RPBE run on Cd at the Σ9 (221)[1-10] symmetric tilt grain boundary in fcc Al, one solute atom per 0.96 nm² (remark: the same calculation in r2SCAN missed its lab check) finished: minimum segregation energy over all sites, relative to a substitutional site in bulk Al (negative if bound) = -0.27 eV
PBE0-D3(BJ) run on gas-phase reaction GeI4 + H2O → GeI3(OH) + HI finished: magnitude of the imaginary vibrational frequency at the first-order saddle point = 100 cm^-1, O···H separation in the TS structure for the bond undergoing scission = 1.058 Å, Ge···I separation in the TS structure for the bond undergoing scission = 3.324 Å, length of the incipient I-H bond at the first-order saddle point = 2.086 Å, length of the incipient Ge-O bond at the first-order saddle point = 1.930 Å
r2SCAN+rVV10 run on amorphous SiO2 with 4.1 OH per nm², reaction [C8H10O2Si]H* + RuO4 → [C8H10O2Si]ORuO2(OH)* at a full inhibitor layer of trimethoxy(phenyl)silane (bound by SiPh(OMe)3 + H* → SiC8H11O2* + CH4O; 2.1 per nm²), less one molecule per cell,, 1.45 nm² cell (remark: one patch of a glass that a learned potential made; the reference layer relaxed to a lower form; the slab has a lower form) finished: TS bond length of the reacting H–O pair = 1.18 Å, TS bond length of the reacting C–O pair = 2.48 Å, TS bond length of the reacting C–H pair = 1.41 Å
r2SCAN+rVV10 run on a shorted capacitor of wurtzite Al0.75Sc0.25N (0001) between Cu(111) electrodes, 8 cation planes thick, ordered alloy with zigzag chains of the rarer cation, fcc Cu strained to fit the film, abrupt single-domain model, at the interface that the polarization points away from (remark: not checked against measurements) finished: areal number density of film N to electrode Cu contacts = 19.5 per nm², d_min(N_film–Cu_electrode) = 2.07 Å, interatomic distance averaged over N(film)···Cu(electrode) contacts = 2.19 Å, areal number density of film Al to electrode Cu contacts = 13.9 per nm², d_min(Al_film–Cu_electrode) = 2.70 Å, interatomic distance averaged over Al(film)···Cu(electrode) contacts = 2.75 Å
r2SCAN meta-GGA run on cubic yttrium sesquioxide in Ia-3, defect pair of Si on the Y site and Al on the Y site (Si(Y)–Al(Y)), charge -1, C1 symmetry, local vibrational mode: the 2nd highest of 5 found about its light atoms (remark: its lab check passed, but had no case like this; the structure may be metastable in r2SCAN) finished: vibrational frequency in the harmonic approximation = 683 cm^-1, harmonic LVM frequency ω with ³⁰Si instead of ²⁸Si as the defect Si atom = 681 cm^-1
PBEsol + Boltzmann transport with a constant mean free path run on cubic Tl3Ca in Pm-3m, structure optimized with r2SCAN (remark: the same calculation in r2SCAN missed its lab check) finished: apparent carrier concentration from the magnitude of the mean Hall coefficient at 295 K = 5.89 ×10²² cm⁻³, 295 K Hall mobility per nm of MFP = 1.08 cm²/Vs
ωB97M-V//ωB97X-D3(BJ) run on gas-phase negative ion formation via e⁻ + GeClBr3 → GeClBr2⁻ + Br (remark: not checked against measurements) finished: reaction threshold energy from thermochemistry at 0 K = -0.86 eV
harmonic transition-state theory on optB88-vdW//rev-vdW-DF2 run on the reaction Ta(CH2)(CH3)* → Ta(CH3)* + CH2* on Al-terminated Al3Ta(110) (remark: the same calculation in rev-vdW-DF2 missed its lab check on barriers; the saddle has no imaginary mode on a rigid slab) finished: log10(kf/s⁻¹) at 200 °C = 2.1, log10(kf/s⁻¹) at 300 °C = 4.0, log10(kf/s⁻¹) at 400 °C = 5.4, log₁₀(k_−1/s⁻¹), reverse step, per site with θ = 1 for each reacting adsorbate, T = 300 °C = 10.3
RPBE run on Mo (molybdenum), Si-vacancy complex (V(Mo)–Si(Mo)), in the lowest-energy configuration along its migration path (remark: a rival form or path lies close; the same calculation in PBEsol missed its lab check) finished: V_rel = -8.9 Å³
DFT-LDA run on perovskite SrTiO3, (111) film clamped to the lattice of SrRuO3, space group C2/c, pseudocubic axes a ≤ b ≤ c (remark: not checked against measurements; functionals disagree on whether it's polar; its symmetry isn't settled; omits the quantum motion that keeps real SrTiO3 non-polar) finished: P_ionic from formal oxidation states = 0.0 μC cm⁻²
PBE0-D3(BJ)/SMD//B3LYP-D4 with 12 explicit outer waters run on reaction of [Bi(NH3)(H2O)7]³⁺ with NH3 in water to yield [Bi(NH3)2(H2O)6]³⁺ and H2O (remark: the same calculation in ωB97M-V/SMD missed its lab check; the method's mean absolute error on like measurements is 2.2 log units) finished: log10 K_assoc at T = 25 °C = 2.9
r2SCAN ΔSCF on r2SCAN+rVV10 geometries run on OH-terminated amorphous InGaZnO4 (6.9 OH nm⁻²), C atom (in C10H14InO4; bonded to H and 2 C; one of 2 alike) of the adsorbed product of the step O-H* + In(acac)3 → O-In(acac)2* + Hacac, adsorbed at a surface density of 0.86 × 10¹⁴ per cm² (remark: its lab check passed, but had no case like this; one small patch, and a learned potential made the glass; the surface is metastable, as it has a lower form; the product may have lower forms) finished: binding energy Eb of the carbon 1s level with respect to the vacuum level of the surface without adsorbates (calibrated to one measured line) = 288.83 eV
r2SCAN with HSE06 band edges run on hexagonal La2O3 in P-3m1, B on O's site, on the 1a site with 6 La + 6 O neighbours at a mean 2.94 Å finished: zero-phonon line energy E_ZPL for capture of a hole by the defect with charge +1 = 3.40 eV, Franck–Condon shift for hole capture at charge +1 = 1.02 eV, average phonon energy for hole capture in charge state +1 = 70 meV, lower-bound estimate of the Huang–Rhys parameter S for hole trapping in charge state +1 = 14.5, classical NMP hole-capture barrier (initial charge state +1) = 1.39 eV, emission linewidth at 300 K for hole capture by the +1 charge state = 0.67 eV
r2SCAN+rVV10 run on 0.25 ML O(hcp)/Ru(0001)-(2×2), surface Ru atom (bonded to H, O and 9 Ru, and to Si of the adsorbate; 1.0 Å below the adsorbate-free surface's top heavy atom; one of 2 alike) beside reacted SiH4 (split into SiH2 (on Ru) and 2 × H (on Ru)), adsorbed at a surface density of 0.99 × 10¹⁴ per cm² (remark: other products may be lower) finished: d_Ru-H = 1.79 Å, d_Ru-O = 2.06 Å, shortest Ru–Ru bond length = 2.67 Å, max. Ru-Ru bond distance = 2.80 Å, Ru–Si(ads) bond length = 2.33 Å
PBE0-D3(BJ)//ωB97X-D3(BJ) run on electron-impact cracking of LaBr2 gas to LaBr⁺ + Br + 2e⁻ (remark: not checked against measurements) finished: reaction threshold energy from thermochemistry at 0 K = 10.23 eV
HSE06 hybrid DFT run on interfacial Si dangling bond with two Si and one O neighbours at SiO2 on Si0.75Ge0.25(001) coherently strained to Si, 0.7 Å into the Si0.75Ge0.25 from interface 2, total charge 0, reaction: Si-H → bare Si + H on a nearby anion (remark: one path at one site in one model; this method missed its lab check) finished: ΔE‡ (forward) = 3.23 eV, back-reaction barrier, Eb,rev = 0.70 eV, total-energy change from initial to final state = 2.53 eV
RPBE on rescaled PBEsol geometries run on cubic CoAl (cobalt monoaluminide) in Pm-3m, freestanding 1.4 nm (110) film, number of atomic layers N = 7 (remark: not checked against measurements) finished: excess energy with respect to bulk at 0 K = 0.204 eV atom⁻¹, (E − E_bulk)/A at 0 K (A the nominal surface area) = 1.96 J/m²
ωB97M-V//PBE0-D3(BJ) run on gas-phase reaction FeBr → Fe + Br (remark: unsure, as CCSD(T) disagrees; a ground state's spin is unsure) finished: bond dissociation enthalpy, ΔH_298 = 276.3 kJ/mol, Gibbs energy change on reaction at 298 K and 1 bar = 248 kJ/mol, Gibbs energy change on reaction at 500 K and 1 bar = 228 kJ/mol, Gibbs energy change on reaction at 700 K and 1 bar = 209 kJ/mol
PBEsol + dilute-defect thermodynamics run on hexagonal YAl3 in P6_3/mmc, Y self-interstitial (Y(i)) (remark: not checked against measurements; a host atom left its site as it relaxed) finished: effective defect formation energy in the stoichiometric compound at low temperature = 4.68 eV
B2GP-PLYP-D3(BJ)//ωB97X-D3(BJ) run on gas-phase electron-impact dissociative ionization (CF3)2CHOH + e⁻ → CF3⁺ + CF3CHOH + 2e⁻, parent molecule: hexafluoroisopropanol (remark: this method's mean absolute error is over its lab check's limit) finished: reaction threshold energy from thermochemistry at 0 K = 12.75 eV
RPBE//rev-vdW-DF2 run on H2_ad → 2 H_ad on Ir(111) with a preadsorbed Si layer of 16.5 atoms nm⁻², cell cross-section 1.03 nm^2 (remark: not checked against measurements; the surface itself rearranges; the layer has a lower arrangement that the search missed; the layer is metastable) finished: ΔEr (each adsorbed species calculated separately) = -1.02 eV
r2SCAN+rVV10 run on isolated Mo adatom on Ta(110) with 25% In in the top layer (remark: this method missed its lab check on metal adatoms; the added element's arrangement is assumed) finished: Eb of the adatom relative to the free atom (negative = bound) = -4.197 eV
r2SCAN+rVV10 run on wurtzite Al0.75Sc0.25N doped with 8.33% Ga on the cation sites, uniform switching path through layered-hexagonal, (0001) film, ε_biax = +1%, one quasirandom Al32Sc12Ga4N48 cell finished: cell volume per cation at the saddle point = 20.47 Å³, axial ratio c/a at the transition state = 1.370, calculated electronic band gap (at the transition state) = 2.12 eV
r2SCAN+rVV10 run on cristobalite-like GeSe2 in I-42d, As on Se's site finished: As–Ge nearest-neighbour bond length for charge +1 = 2.51 Å, magnitude of the As displacement from its lattice site for defect charge +1 = 0.77 Å, As–Ge nearest-neighbour bond length for charge 0 = 2.44 Å, magnitude of the As displacement from its lattice site for defect charge 0 = 0.23 Å, As–Ge nearest-neighbour bond length for charge -1 = 2.35 Å, magnitude of the As displacement from its lattice site for defect charge -1 = 0.17 Å
DFT (PBEsol) run on hexagonal AlN (aluminium nitride) in P6_3mc, WZ, [0001] compression, other σij = 0 (remark: not checked against measurements) finished: theoretical compressive strength at the first true-stress peak = 15.4 GPa, compressive ε_eng at σ_peak = 8 %
HSE06 on r2SCAN+rVV10 geometries run on polar orthorhombic (Pca21) HfO2 with Y on 6.25% of the cation sites and compensating vacancies on 1.56% of the O sites, with the dopants filling adjacent cation planes in turn, normal to the polar phase's b axis, stress-free, Hf30Y2O63 cell, uniform polarization reversal with the polar and spacer layers swapping roles (remark: not checked against measurements; may be too low, as this method's own top may lie elsewhere; another path to the same state is lower) finished: energy barrier for polarization reversal = 56.7 meV per formula unit
HSE06 hybrid DFT run on diamond-cubic Ge in Fd-3m, vacancy of Ge next to interstitial F, at the measured lattice, charge -2, spin 1/2, about C1 symmetry, nucleus: Ge with 4 Ge at 2.46 to 2.52 Å, 2.52 Å from the atom with the most spin (remark: probably depends on the cell's size; sensitive to the k-mesh) finished: net spin within the atom's Voronoi cell = 0.058 electrons, s-orbital spin population in the atom's PAW sphere = 0.006 electrons, Np↑ − Np↓ in the atom's PAW sphere = 0.024 electrons, integrated d spin density inside the atomic PAW sphere = 0.002 electrons
r2SCAN meta-GGA run on germanium-doped R3m InGaZnO4 with a dopant concentration of 1.4×10²¹ cm⁻³ (11.1% of the gallium sites), crystalline, Ga and Zn in distinct layers, ordered neutral dopants, lattice constants fixed at pristine r2SCAN values, SOC neglected (remark: the same calculation in HSE06 missed its lab check) finished: calculated electron-induced band gap change in the pristine host (jellium model, equal carrier density) = -0.002 eV, absorption-edge blueshift for the pristine host with as many added electrons and a uniform compensating background = 1.355 eV, optical effective mass of the undoped host with the same number of electrons added in a jellium background = 0.465 m₀, unscreened ħω_p (undoped host, same electron count, jellium background) = 2.01 eV
optB88-vdW//rev-vdW-DF2 run on AlCpCl adsorbed on Al/Ir-terminated IrAl(110) (remark: the same calculation in rev-vdW-DF2 missed its lab check) finished: formation energy ΔEf with respect to solid aluminum and gaseous CH4, HCl and H2 = 1.63 eV
r2SCAN meta-GGA run on AuAl2 in Fm-3m, fluorite-type structure, in tension along [111], other stresses relaxed finished: E_strain at tensile strain ε = 15% = 144.0 meV atom⁻¹, E_strain at tensile strain ε = 17.5% = 185.9 meV atom⁻¹, E_strain at tensile strain ε = 20% = 230.3 meV atom⁻¹, E_strain at tensile strain ε = 22.5% = 275.4 meV atom⁻¹, E_strain at tensile strain ε = 25% = 319.8 meV atom⁻¹, E_strain at tensile strain ε = 27.5% = 362.0 meV atom⁻¹
r2SCAN+rVV10//rev-vdW-DF2 run on Ta(NH2)F on N-terminated ε-TaN(10-11) (remark: the same calculation in rev-vdW-DF2 missed its lab check) finished: formation energy ΔEf with respect to solid tantalum and gaseous HF, NH3 and H2 = -3.53 eV
r2SCAN+rVV10 run on pseudomorphic zinc on a single layer of WS2, 3 atomic layers thick finished: surface work function = 4.46 eV, shortest adlayer–S(substrate) interatomic distance, first adlayer = 2.49 Å, Bader charge per atom in the first layer = 0.15 e, magnitude of the Hirshfeld spin moment per top-layer atom = 0.00 Bohr magnetons